| formula | symmetry | system | theory | net spin moment [μ_B/atom] |
|---|---|---|---|---|
| LiFeS2O8 | C2/m | -0.75% biaxial strain in the (100) plane | PBE+U | 0.42 |